Computed values

formula & symmetry & theory & largest atomic magnetic moment [μB] & saturation magnetic polarisation Js [T] & FM stabilisation energy against the most favourable competing order [meV per magnetic atom] \\
\hline
Tl3CrCl5 (thallium chromium chloride) & P4/mbm, No. 127 & r2SCAN+U+rVV10 & 3.38 & 0.00 & -5 \\
RbFeCl4 (rubidium tetrachloroferrate(III)) & R-3m, No. 166 & r2SCAN+U+rVV10 & 3.94 & 0.00 & -207.3 \\